Simulation summary

Task: estimate the DFT-r2SCAN result for a (103) slab of tetragonal FeNi₃Be₂ (space group P4/mmm).
Answer: H₂O adsorption energy ΔE_ads in the molecular state from r2SCAN -0.55 eV